DFT results

Within MACE-MPA-0 (machine-learned potential), ordered ZnSnP1.5As0.5 (space group C2) is found to have an incompressibility of 69 GPa.
Within r²SCAN, the (10-10) surface of Sc2Fe3Si (space group P63/mmc) (8.5 Å film) is found to have a magnetic moment of 1.05 μ_B/atom.
Pd5Pt3Zn3 (space group Cm) was studied in r²SCAN, where its near-Fermi-level density of states (DOS, window half-width ≈ 0.4 eV) equals 0.791 states/eV per atom and its excess enthalpy over a mechanical mixture of C2/m Pd8Zn3 and C2/m Pt8Zn3 equals -3.507 meV/atom.
Within r²SCAN, the (010) surface of TaNb3Mo (space group P-1) (10.3 Å film) is found to have an average nearest-neighbour interatomic distance of 2.711 Å, a film thickness measured between the outermost atomic centers of 8.868 Å and a minimum interatomic distance of 2.582 Å.